Simulation summary

(10-13) HgCdTe2 surface (P3m1, trigonal)
functional: r2SCAN meta-GGA
surface energy: 0.28 J/m²